Crystal & Symmetry & Case & Theory & ⟨δ⟩ relative to Ru metal [mm/s] \\
\hline
orthorhombic V2Ru5Ge & Pbam, no. 55 & 99Ru nuclear gamma resonance (NGR) spectrum & r2SCAN & -0.13 \\